Calculated properties

monoclinic zirconium dioxide, As(O) center, charge 0, spin 1/2, on the O site with 3 Zr at a mean 2.09 Å, about C1 symmetry, nucleus: Zr with 6 O at 2.07 to 2.29 Å and 1 As at 2.53 Å, 2.53 Å from the atom with the most spin
functional: PBEsol on HSE06 geometries
remark: this charge is never the stable one
⁹¹Zr nuclear quadrupole coupling constant (NQCC): 34.2 MHz
spin density integrated over the atom's Voronoi cell: 0.074 electrons